Formula; Space group; Theory; Magnetic moment [μB/atom]
LuRbO2; R-3m, #166; r²SCAN+rVV10; 0.0